Computed values

| Formula | Space group | Case | Functional | Remark | Result |
|---|---|---|---|---|---|
| Si3C2Ge | I-4m2 | +3% biaxial strain in the (100) plane | N12 | - | density of states within about 0.2 eV of the Fermi level 0.205 states/eV per atom; mean in-plane stress, positive in tension 4.848 GPa |
| Hf$_{3}$S$_{4}$Te$_{2}$ | P3m1 | - | r2SCAN | - | density of states within about 0.2 eV of the Fermi level 0.188 states/eV per atom |
| W3Ru | Fm-3m | - | r2SCAN | - | density of states within about 0.2 eV of the Fermi level 1.007 states/eV per atom; mean Fermi velocity 4.253 10⁵ m/s |
| Ni2B | I4/mcm | - | LAK | - | density of states within about 0.2 eV of the Fermi level 0.585 states/eV per atom |
| CSi$_{2}$ | I4$_{1}$/amd | - | WC | - | density of states within about 0.2 eV of the Fermi level 0.203 states/eV per atom |
| Ga$_{2}$NAs | P3m1 | biaxial ε$_{∥}$ = -0.5%, (0001) plane | PBEsol | - | density of states within about 0.2 eV of the Fermi level 0.140 states/eV per atom; Drude plasma energy (mean over directions) 2.711 eV; Drude plasma energy (in the basal plane) 3.000 eV; Drude plasma energy (along c) 2.014 eV; resistivity times mean free path, ρλ (mean over directions) 40.11 10⁻¹⁶ Ω m²; resistivity times mean free path, ρλ (in the basal plane) 32.54 10⁻¹⁶ Ω m² |
| TiTa$_{3}$ intermetallic | P4/mmm | - | N12-SX | - | density of states within about 0.2 eV of the Fermi level 1.148 states/eV per atom; mean Fermi velocity 5.600 10⁵ m/s |
| BaCaSiBi | Pmmm | - | r2SCAN | - | density of states within about 0.2 eV of the Fermi level 0.466 states/eV per atom; mean Fermi velocity 7.769 10⁵ m/s |
| Y3Zn2Ga | P4/mmm | - | r²SCAN+D3(BJ)-ATM | - | density of states within about 0.2 eV of the Fermi level 0.750 states/eV per atom |
| La3AlO | Pm-3m | +2.25% shear strain between [110] and [001] | optB88-vdW | - | density of states within about 0.2 eV of the Fermi level 0.527 states/eV per atom; energy relative to the unstrained cell 1.371 meV/atom; shear stress 0.754 GPa |
| ordered Hf$_{0.75}$Ti$_{0.25}$P | P3m1 | at a pressure of 2.5 GPa | PBEsol | - | density of states within about 0.2 eV of the Fermi level 0.266 states/eV per atom |
| ordered PtSe$_{1.5}$Te$_{0.5}$ | P3m1 | -2% strain applied along the [1$\bar{1}$00] axis | r²SCAN+rVV10 | - | density of states within about 0.2 eV of the Fermi level 0.249 states/eV per atom |
| NbPt$_{2}$Al intermetallic | P4/mmm | - | LDA | - | density of states within about 0.2 eV of the Fermi level 0.636 states/eV per atom; mean Fermi velocity 4.216 10⁵ m/s |
| B2 PdAl | Pm-3m | - | r²SCAN+rVV10 | - | density of states within about 0.2 eV of the Fermi level 0.297 states/eV per atom; mean Fermi velocity 10.48 10⁵ m/s; Drude plasma energy (mean over directions) 8.313 eV; resistivity times mean free path, ρλ (mean over directions) 8.032 10⁻¹⁶ Ω m² |
| Na2TiCrSe4 | P2/m | - | TM | doubtful | density of states within about 0.2 eV of the Fermi level 0.392 states/eV per atom |
| RuPt | P-6m2 | - | HSE06 | - | density of states within about 0.2 eV of the Fermi level 1.070 states/eV per atom; mean Fermi velocity 4.285 10⁵ m/s |
| Ti4MoRu3 | P4/mmm | - | PBEsol+SOC | - | density of states within about 0.2 eV of the Fermi level 0.617 states/eV per atom |
| TiNiCo5 | P4/mmm | - | WC | - | density of states within about 0.2 eV of the Fermi level 1.316 states/eV per atom; spin polarisation near the Fermi level -68.94 %; largest spin moment on one atom 1.600 μB |
| SrMnCuP$_{2}$ (strontium manganese copper phosphide) | I$\bar{4}$m2 | - | LDA | not the ground state | density of states within about 0.2 eV of the Fermi level 0.781 states/eV per atom; spin polarisation near the Fermi level -26.09 %; largest spin moment on one atom 2.565 μB |
| PdMnO$_{2}$ (palladium manganese oxide) | R$\bar{3}$m | - | PBEsol | - | density of states within about 0.2 eV of the Fermi level 0.514 states/eV per atom; mean Fermi velocity 2.609 10⁵ m/s; spin polarisation near the Fermi level -43.26 %; largest spin moment on one atom 1.984 μB |
| Hf2Ta2C3 | I4/mmm | - | HSE06 | - | density of states within about 0.2 eV of the Fermi level 0.432 states/eV per atom |
| Ag3AsSe4 | P-43m | - | PBEsol | - | density of states within about 0.2 eV of the Fermi level 0.484 states/eV per atom; shear modulus (Hill average) 10.48 GPa; Young's modulus (Hill average) 29.65 GPa; elastic constant C11 65.24 GPa; elastic constant C12 54.19 GPa; elastic constant C44 16.06 GPa |
| BaAu2Ni | R-3m | - | PBEsol | - | density of states within about 0.2 eV of the Fermi level 0.677 states/eV per atom; mean Fermi velocity 4.084 10⁵ m/s; shear modulus (Hill average) 26.61 GPa; Young's modulus (Hill average) 70.17 GPa; elastic constant C11 131.9 GPa; elastic constant C12 50.82 GPa |
| LaMo$_{5}$ intermetallic | P4/mmm | - | rev-vdW-DF2 | - | density of states within about 0.2 eV of the Fermi level 1.022 states/eV per atom |
| Ag$_{2}$InBO$_{4}$ | I$\bar{4}$ | - | PBEsol | - | density of states within about 0.2 eV of the Fermi level 0.263 states/eV per atom |
| Co$_{2}$AlSi (cobalt aluminum silicide) | P4/mmm | - | r2SCAN | - | density of states within about 0.2 eV of the Fermi level 0.246 states/eV per atom; mean Fermi velocity 6.806 10⁵ m/s; spin polarisation near the Fermi level 55.34 %; largest spin moment on one atom 0.734 μB |
| Nb$_{3}$Mo$_{4}$Cu intermetallic | I4/mmm | - | MS-B86bl | - | density of states within about 0.2 eV of the Fermi level 0.904 states/eV per atom |
| ordered W$_{0.8}$Mo$_{0.2}$ | Fmmm | +2.4% strain applied along the [010] axis | r²SCAN+SOC | - | density of states within about 0.2 eV of the Fermi level 0.413 states/eV per atom |
| MgHfPtZn | F-43m | +0.75% biaxial strain in the (001) plane | TM | - | density of states within about 0.2 eV of the Fermi level 0.441 states/eV per atom; mean Fermi velocity 4.225 10⁵ m/s; energy relative to the unstrained cell 0.636 meV/atom; mean in-plane stress, positive in tension 0.939 GPa |
| Sc$_{2}$SbTe | R$\bar{3}$m | with the lattice vectors of Sc$_{2}$SbSe | HSE06 | - | density of states within about 0.2 eV of the Fermi level 0.365 states/eV per atom; mean Fermi velocity 6.729 10⁵ m/s |
| HfAu intermetallic | P4/nmm | with the lattice vectors of TaAu | MS-B86bl | - | density of states within about 0.2 eV of the Fermi level 0.602 states/eV per atom |
| TaIr intermetallic | P4/mmm | - | HSE06 | - | density of states within about 0.2 eV of the Fermi level 0.613 states/eV per atom; mean Fermi velocity 7.401 10⁵ m/s |